Calculated properties

We ran r²SCAN+rVV10 on Be5B2C2 (P3m1) and found that its net spin moment is 0.00 Bohr magnetons per atom.
We ran PBE on TiCoB4 (Cmmm) and found that its net spin moment is 0.00 Bohr magnetons per atom.
When orthorhombic Ti3CN (#44) is calculated with r2SCAN, the net spin moment is 0.00 Bohr magnetons per atom.
When tetragonal CuK2CsO2 (#139) is calculated with r2SCAN, the net spin moment is 0.00 Bohr magnetons per atom.
When tetragonal Sn2Pd2NbSc (#122) is calculated with r2SCAN, the net spin moment is 0.00 Bohr magnetons per atom.
We ran PBE on cubic SnLi3 (#225) and found that its net spin moment is 0.00 Bohr magnetons per atom.
We ran r2SCAN on hexagonal UMgRa2O6 (#186) and found that its net spin moment is 0.00 Bohr magnetons per atom.
We ran PBE on monoclinic BiLaBa2O6 (#14) and found that its net spin moment is 0.00 Bohr magnetons per atom.
We ran r2SCAN on tetragonal FeNaK2O2 (#129) and found that its net spin moment is 0.00 Bohr magnetons per atom.
We ran r2SCAN on Li2Mo3Se4 (P1) and found that its net spin moment is 0.00 Bohr magnetons per atom.
When rhombohedral In5Ag15Gd4 (#160) is calculated with r2SCAN, the net spin moment is 1.24 Bohr magnetons per atom.
We ran r²SCAN+rVV10 on triclinic CsCuCl3 (caesium copper trichloride) (#2) (remark: the magnetic order is undecided) and found that its net spin moment is 0.07 Bohr magnetons per atom.